DFT results

hexagonal Ti5CuSn3 intermetallic [P63/mcm] by PBEsol -> bulk modulus B0 126 GPa
orthorhombic yttrium aluminum carbide (Y3AlC3) [Pmma] by r2SCAN+rVV10 -> shear modulus 55 GPa, Young's modulus (Y) 138 GPa